Crystal & System & Theory & Calculated maximum bandgap in the neighbourhood of the Fermi energy [eV] & Calculated gap between the highest occupied and lowest unoccupied levels [eV] \\
\hline
InB$_{2}$N$_{3}$ & two-dimensional crystal & HSE06@PBE & 4.454 & 4.454 \\